Simulation summary

Within DFT-r2SCAN, Ga4N3P (space group Cm) is found to have an average Ga-site bond length (first coordination sphere) of 2.012 angstrom.
Within DFT-PBEsol, Ga3AlN3As (space group Pm) is found to have an average Ga-site bond length (first coordination sphere) of 1.986 angstrom.